Computed values

AsGa3In2N4 (No. 1) by HSE06+D3(BJ) => computed bandgap energy 1.21 eV
GaSe, ultrathin sheet by HSE06@PBE => computed bandgap energy 3.00 eV
(010)-oriented ordered Sn0.5Ge0.5O2 surface (No. 65), slab thickness = 13.1 Å by DFT (LDA) => computed bandgap energy 0.95 eV
CaF2, slab cut parallel to the (111) plane, thickness of about 9 Å, with substitution of the outermost F by Br by DFT (LDA) => computed bandgap energy 4.30 eV